Calculated properties

With r2SCAN, we obtain for a Ga atom (bonded to 4 O at 1.82 to 1.89 Å) in amorphous InGaZnO_x (In/Ga/Zn molar ratio 2/3/1) (pristine, quenched model 3) (remark: such values missed their lab check; a learned potential made the glass) a ⁷¹Ga quadrupolar coupling constant C_Q of 16.5 MHz and an electric field gradient asymmetry parameter of 0.88.

Calculations on Ru on Al's site in InAlP2 (P-4m2) with r²SCAN with HSE06 band edges (remark: such peaks were too low in GaN) yield a luminescence band maximum for radiative capture of an electron by the defect with charge +1 of 1.15 eV.

With HISS + one-dimensional multiphonon theory with HSE06 coupling, we obtain for interstitial F next to interstitial O in diamond cubic Si (Fd-3m) (net spin 1 μB at charge 0 and 0 μB at charge -1, in a metastable form at charge 0) (remark: one charge is never the lowest (negative U); such values missed their lab check badly, and real capture can be far faster) an electron capture cross section by direct multiphonon emission at room temperature for the defect in charge state 0 of 9.3e-16 cm².

With DD-PBE0 on HSE06 geometries, we obtain for Li on Zn's site next to a vacancy of O in wurtzite ZnO (P63mc) (charge 0, spin 1/2, about Cs symmetry) (remark: this charge is never the stable one) a spin population summed over all Li atoms of 0.05 electrons, a spin population summed over all O atoms of 0.33 electrons and a spin population summed over all Zn atoms of 0.62 electrons.

Calculations on gaseous BBr3(thf) (name: tribromo(tetrahydrofuran)boron) with G0W0@ωB97X-D3(BJ)//ωB97X-D3(BJ) yield an IE of occupied level 7, numbered from the top with degenerate levels merged of 13.1 eV, an IE of occupied level 8, numbered from the top with degenerate levels merged of 13.5 eV, an IE of occupied level 9, numbered from the top with degenerate levels merged of 13.8 eV, an IE of occupied level 10, numbered from the top with degenerate levels merged of 14.1 eV, an IE of occupied level 11, numbered from the top with degenerate levels merged of 14.4 eV and an IE of occupied level 12, numbered from the top with degenerate levels merged of 15.6 eV.

With harmonic transition-state theory on optB88-vdW//rev-vdW-DF2, we obtain for (CH3)2NNH2(ads) → N(CH3)2(ads) + NH2(ads) on Cp-precovered Mo(110) (2.3 (Cp) per nm²) (in-plane cell area 1.75 nm²) (remark: the same calculation in rev-vdW-DF2 missed its lab check on clean surfaces' barriers; may be too fast, as any rise to the separated fragments isn't counted) a log10 of the forward rate constant in s⁻¹ at 200 °C of 11.9, a log10 of the forward rate constant in s⁻¹ at 300 °C of 12.2 and a log10 of the forward rate constant in s⁻¹ at 400 °C of 12.4.

With r²SCAN+rVV10//rev-vdW-DF2, we obtain for NH2NH adsorbed on the Ru(10-15) surface with 1.8 preadsorbed acetylacetonate ligands per nm² (1.69 nm² cell, acac: acetylacetonate) (remark: the same calculation in rev-vdW-DF2 missed its lab check on clean surfaces) a formation energy referenced to gas-phase NH3 and H2 of -0.25 eV.

Calculations on a W_{Hf}-Al_{Zr} pair in ordered Hf0.5Zr0.5O2 (No. 7) (ordered phase of the alloy, minimum-energy defect configuration at each q) with DD-r²SCAN (remark: the supercell may bias an open shell's anisotropy; not checked against measurements) yield a lowest eigenvalue of the elastic dipole tensor in charge state 0 (positive for lattice expansion) of -19.1 eV, a median of the three elastic dipole tensor eigenvalues for the defect with charge 0 (positive when the crystal tends to expand) of -11.3 eV and a largest eigenvalue of the defect force-dipole tensor at charge 0 (positive when the defect expands the lattice) of -6.5 eV.

Calculations on an O atom (bonded to 4 In at 2.17 to 2.34 Å) in amorphous InGaZnO_x (In/Ga/Zn molar ratio 4/1/1) (pristine, quenched model 6) with HSE06 on r²SCAN geometries (remark: such values missed their lab check; a learned potential made the glass) yield a ¹⁷O quadrupolar coupling constant C_Q of -2.95 MHz.

Calculations on a Li_{Zr} center in zirconium disilicide (No. 63) with PBEsol on r²SCAN geometries (remark: not checked against measurements) yield a solution energy of Li relative to bulk Li and bulk Zr of 2.50 eV.

With r2SCAN, we obtain for an O atom (bonded to 4 In at 2.10 to 2.28 Å) in amorphous InGaZnO_x (In/Ga/Zn molar ratio 10/1/1) (pristine, quenched model 6) (remark: such values missed their lab check; a learned potential made the glass) a ¹⁷O quadrupolar coupling constant C_Q of -1.70 MHz and an electric field gradient asymmetry parameter of 0.84.

Calculations on the F-43m ZnTe host with gallium incorporated at 3.12% of the zinc lattice positions (5.6×10²⁰ cm⁻³) (periodic doping, neutral charge state, lattice vectors held at pristine r2SCAN+rVV10 values, SOC off) with TASK on r²SCAN geometries (remark: not checked against measurements) yield an energy of the L valley above the CBM (undoped) of 0.259 eV.

Calculations on an O atom (neighbours Ga at 1.87 Å (which has 4 O), Zn at 1.99 Å (4 O), Zn at 2.04 Å (4 O), Zn at 2.08 Å (4 O)) in gallium zinc oxide (amorphous, 1 Ga per 1 Zn) (pristine, quenched model 8, 1 eV broadening, energies calibrated against the measured ZnO peak) with r²SCAN with half a core hole (remark: such values missed their lab check; a learned potential made the glass) yield an O K-edge absorption threshold (taken at a cross-section of 0.25 Mb) of 532.63 eV, an intensity-weighted mean energy of the O K-edge absorption (528–548 eV) of 538.95 eV, an energy of the 1st of 2 peaks in the oxygen K-edge X-ray absorption spectrum of 536.0 eV and a position of the 2nd of 2 oxygen K-edge absorption peaks of 539.3 eV.

With HSE06, we obtain for Si on Se's site in MgZn7Se8 (F-43m) (an ordered alloy, on the 16e site with 4 Zn neighbours at a mean 2.47 Å) (remark: the host's gap may be too narrow) an ε(2−/−) − Ev of 2.05 eV and an Ec − ε(2−/−) of 0.44 eV.

Calculations on the reaction GeH4(g) → GeH3* + H* (dissociative adsorption) at two neighbouring atoms of a step's edge (bare C and bare C) on otherwise hydrogen-terminated 4H-SiC(0001) surface with steps one bilayer high (A = 2.62 nm² per surface cell) with RPBE//r²SCAN+rVV10 (remark: r2SCAN+rVV10 missed its lab check on barriers; a spin crossing wasn't calculated; its electronic state is in doubt; the saddle covers only part of the step) yield a transition-state energy relative to the adsorbed state of 0.23 eV, an ETS relative to separated reactants of 0.35 eV, an activation energy for the back reaction of 3.24 eV and a maximum uphill energy along the reaction pathway, from any state to any later one of 0.35 eV.

Calculations on a V_{Zr}-O_{i} pair in dizirconium silicide (No. 140) with RPBE (remark: not checked against measurements) yield a relative formation energy of O (most stable site = 0) under extreme Zr-rich conditions, at which a native defect forms at no energy cost of 4.00 eV, a relative formation energy of O (most stable site = 0) under extreme Si-rich conditions, at which a native defect forms at no energy cost of 2.17 eV and a defect formation energy relative to the lowest-energy O site, with chemical potentials halfway between their extremes of 3.08 eV.

With rev-vdW-DF2 on r²SCAN+rVV10 geometries, we obtain for one Kr atom in amorphous Ta2O5 (remark: not checked against measurements; a learned potential made the glass) a median over 5 cells of the minimum solution energy (relative to the free gas, negative if bound) of 0.58 eV.

With r2SCAN, we obtain for Au diffusion via vacancies in AlTa2C (No. 194) (on the Al sublattice, in a pair with one Al vacancy) a μ(Au) at the transition state of 0 μB, a transition-state relaxation volume of 4.5 Å³, a d_min(Au-Ta) at the TS of 2.84 Å and a d_min(Au-Al) at the TS of 2.92 Å.

Calculations on a Zn atom (neighbours O at 1.96, 1.97, 2.02 and 2.06 Å; nearest metal Zn at 2.86 Å; 3.05 Å from the defect) at interstitial H (charge +1; as a hydroxyl; nearest metals Zn at 2.3 Å, Zn at 2.4 Å, Ga at 2.6 Å, Zn at 2.7 Å and Zn at 3.1 Å) in gallium zinc oxide (amorphous, 1 Ga per 2 Zn) with r²SCAN ΔSCF (remark: not checked against measurements; a learned potential made the glass; includes a lasting rearrangement of the glass; without the cell's charged background, about 0.2 eV higher per unit of positive charge) yield a Zn 2p core-level binding energy shift relative to the Zn average in the defect-free film of 0.23 eV.

Calculations on a Zr_{Al}-Zn_{Al} pair in corundum (aluminum oxide) (charge-state-specific ground-state geometry) with r2SCAN (remark: not checked against measurements) yield a lowest eigenvalue of the elastic dipole tensor in charge state 0 (positive for lattice expansion) of 21.3 eV, a median of the three elastic dipole tensor eigenvalues for the defect with charge 0 (positive when the crystal tends to expand) of 27.9 eV and a largest eigenvalue of the defect force-dipole tensor at charge 0 (positive when the defect expands the lattice) of 27.9 eV.

With PBEsol ΔSCF on r²SCAN+rVV10 geometries, we obtain for a Sn atom (bonded to 4 N, and to N of the surface) of intact adsorbed Sn(NMe2)4 on clean β-Si3N4(0001) slab (areal coverage of 0.67 per square nanometer) (remark: not checked against measurements; the surface is metastable, as it has a lower form; less sure, as electrons probably drifted into a level that the hole pulls down) a ΔEB(Sn 3d5/2) relative to Sn bonded to 4 N in gas-phase TDMASn of 1.12 eV.

With RPBE at r²SCAN's lattice, we obtain for a Si_{Hf}-Nb_{Hf} pair in baddeleyite-type hafnia (q = -1, point group C1) a mean separation of the defect's silicon atom from 2 neighbouring oxygen atoms of 1.727 Å.

With HSE06 ΔSCF on r²SCAN geometries, we obtain for a Zn atom (neighbours O at 2.06, 2.07, 2.09 and 2.29 Å; H at 1.74 Å; nearest metal Zn at 2.78 Å; 1.74 Å from the defect) at an O vacancy with one H 2.3 Å away (charge -1; as H on metal; the missing O was bonded to 1 In and 3 Zn; the metals nearest to the vacant site are In at 1.9 Å, Zn at 2.0 Å, Zn at 2.2 Å, Zn at 2.2 Å and In at 3.0 Å) in amorphous In-Zn oxide (In:Zn = 1:1) (remark: not checked against measurements; a learned potential made the glass; it may ionize in a larger cell; metals trap two of the electrons, and in HSE06 such forms are almost never as stable as charge +1; without the cell's charged background, about 0.2 eV higher per unit of positive charge) a Zn 2p core-level binding energy shift relative to the Zn average in the defect-free film of 0.03 eV.

With harmonic transition-state theory on r²SCAN+rVV10//rev-vdW-DF2, we obtain for the decomposition CH2OH* → CH2* + OH* on MoSi2(110) (tetragonal, Mo/Si-terminated) (remark: the same calculation in rev-vdW-DF2 missed its lab check on barriers) a log10 of the forward rate constant in s⁻¹ at 200 °C of 8.8, a log10 of the forward rate constant in s⁻¹ at 300 °C of 9.6, a log10 of the forward rate constant in s⁻¹ at 400 °C of 10.2 and a log10 kb (s⁻¹ per site, unit coverages) at 300 °C of -3.8.

With r²SCAN ΔSCF on HSE06 geometries, we obtain for a Si atom (bonded to 3 N at 1.70 to 1.77 Å and 1 Se at 2.30 Å; bonded to the added Se; 2.1 Å into the amorphous Si3N4 from the interface at the metal face (0001) of Al0.25Ga0.75N) at an N dangling bond (backed by two Si and one Al) with Se in place of the N (charge +2; 1.4 Å into the amorphous Si3N4 from the interface at the metal face (0001) of Al0.25Ga0.75N) in a stack of Si3N4 on the polar faces of Al0.25Ga0.75N (remark: atoms' shifts narrowly missed their lab check; one small model of the interface; includes a wider rearrangement of the stack; its carriers may lie in a trap of the stack's own; a bond of the stack has broken; the frozen core made Si's shifts 12% too large in test molecules) a Si 2p chemical shift from the average binding energy in the bulk-like region of the amorphous Si3N4 in the absence of the defect of 0.44 eV.

With HISS, we obtain for the oxygen vacancy with added hydrogen near the interface between HfO2 and (001) germanium (a-HfO2 region, 0.4 Å from interface 1 (top face of Ge(001) facing HfO2)) (remark: one site in one model; the passivant doesn't stay bonded at the defect; includes a wider rearrangement of the stack; not checked against measurements) an energy of passivation with H2 molecules as the source or sink of atoms (EF midway between the Ge VBM and CBM, negative if exothermic) of -1.25 eV.

Calculations on gaseous Hf(OMe)4(NHMe2) (name: (dimethylamine)tetramethoxohafnium) with G0W0@ωB97X-D3(BJ)//ωB97X-D3(BJ) (remark: not checked against measurements) yield an IE of occupied level 7, numbered from the top with degenerate levels merged of 14.3 eV, an IE of occupied level 8, numbered from the top with degenerate levels merged of 14.4 eV, an IE of occupied level 9, numbered from the top with degenerate levels merged of 14.8 eV, an IE of occupied level 10, numbered from the top with degenerate levels merged of 14.9 eV, an IE of occupied level 11, numbered from the top with degenerate levels merged of 15.1 eV and an IE of occupied level 12, numbered from the top with degenerate levels merged of 15.2 eV.

With ωB97M-V/C-PCM//B3LYP-D4 with no outer waters and a literature proton hydration energy, we obtain for the aqueous half-reaction [CuF4(H2O)2]⁻ + e⁻ ⇌ [CuF4]²⁻ + 2 H2O (remark: the same calculation in ωB97M-V/SMD missed its lab check) a standard half-cell reduction potential versus SHE of 2.31 V.

Calculations on the anatase polymorph of TiO2 doped substitutionally with 1 Er (for Ti) and interstitially with 1 H per 8 formula units (relaxed to zero stress, lowest-energy configuration sampled, SG P1, axes as in ideal anatase, a ≤ b) with LDA (remark: the same calculation in r2SCAN+rVV10 missed its lab check; functionals disagree on whether it's polar; the cell is polar, so this may be a frozen ferroelectric's response) yield a fractional soft-mode contribution to ε_ion along c of 0.24.

Calculations on the reaction O-SiHCl2* + H2 → O-SiH2Cl* + HCl (co-reactant's ligand exchange; following O-H* + SiHCl3 → O-SiHCl2* + HCl; the grafted Si is bonded to one O of the surface) on α-cristobalite SiO2(101) with 4.9 single silanols per nm² (1.63 nm² cell) with HSE06-D3(BJ)//r²SCAN+rVV10 with a CCSD(T) cluster correction (remark: r2SCAN+rVV10 missed its lab check on barriers) yield a transition-state energy above the adsorbed reactants of 2.31 eV, a TS energy relative to isolated reactants of 2.24 eV and a ΔE‡_rev (adsorbed products → TS) of 1.44 eV.

With r²SCAN+rVV10, we obtain for a wurtzite Al0.67Sc0.33N(0001) film sandwiched between two Al(111) electrodes under short-circuit boundary conditions (8 cation planes thick, ordered alloy with zigzag chains of the rarer cation, fcc Al strained to fit the film, abrupt single-domain model, polarized from bottom to top, with one N vacancy in the layer of cation plane 2 from the bottom, one per 55 Å², neutral cell, planes counted from the interface that the polarization points away from) (remark: not checked against measurements; an electrode reconstructed) a layer-projected DOS at the Fermi energy, cation layer 7 of 0.0078 per eV per cation and a layer-projected DOS at the Fermi energy, cation layer 8 of 0.053 per eV per cation.

Calculations on the reaction O-H* + InMe3 → O-InMe2* + CH4 (first ligand exchange) on Si0.5Ge0.5(100), each dimer Si-OH/Ge-H, with the orientation alternating between the two sides of the row (A = 1.22 nm² per surface cell) with transition-state theory on r²SCAN+rVV10 (remark: this method missed its lab check on barriers; one random arrangement of the alloy) yield a log10 k (s⁻¹) for barrier crossing from the adsorbed state, 300 °C of 7.3 and a log10 k (s⁻¹) for barrier crossing from the adsorbed state, 400 °C of 8.1.